Computed values

Task: estimate the CCSD(T)//ωB97X-D3(BJ) result for the reaction Pt(CO)₂(OH₂)(g) + e⁻ → Pt(CO)(OH₂)⁺(g) + CO(g) + 2e⁻ (remark: not checked against measurements).
Answer: thermochemical threshold Eth(0 K) 9.04 eV

Q: What does B2GP-PLYP-D3(BJ)//ωB97X-D3(BJ) give for the gas-phase dissociative ionization e⁻ + SbCl2(NHMe) → SbCl2 + NHMe⁺ (rearranged) + 2 e⁻ (remark: not checked against measurements)?
A: The thermochemical threshold Eth(0 K) is 8.61 eV.

Q: What does r2SCAN-D4//ωB97X-D3(BJ) give for the gas-phase dissociative ionization e⁻ + In(NEtMe)3 → In(NEtMe)2⁺ + NEtMe + 2 e⁻ (remark: not checked against measurements)?
A: The thermochemical threshold Eth(0 K) is 8.07 eV.

Task: estimate the r2SCAN-D4//ωB97X-D3(BJ) result for the gas-phase dissociative electron attachment e⁻ + GeH2(PMe3) → GeH2⁻ + PMe3 (remark: not checked against measurements).
Answer: thermochemical threshold Eth(0 K) 0.39 eV

Task: estimate the CCSD(T)//ωB97X-D3(BJ) result for the reaction TaCl₂(OH)(g) + e⁻ → TaCl₂(g) + OH⁺(g) + 2e⁻ (remark: not checked against measurements; a ground state's spin is unsure).
Answer: thermochemical threshold Eth(0 K) 18.36 eV

Task: estimate the r2SCAN-D4//ωB97X-D3(BJ) result for the gas-phase dissociative electron attachment e⁻ + TaHF2 → TaF2 + H⁻ (remark: not checked against measurements; a ground state's spin is unsure).
Answer: thermochemical threshold Eth(0 K) 2.45 eV

Q: What does PBE0-D3(BJ)//ωB97X-D3(BJ) give for the reaction TaF₃Cl₂(g) + e⁻ → TaF₂Cl₂(g) + F⁻(g) (remark: not checked against measurements)?
A: The thermochemical threshold Eth(0 K) is 2.37 eV.

Task: estimate the PBE0-D3(BJ)//ωB97X-D3(BJ) result for the gas-phase dissociative electron attachment e⁻ + SiMe3(SMe) → SiMe3 + SMe⁻ (remark: not checked against measurements).
Answer: thermochemical threshold Eth(0 K) 2.04 eV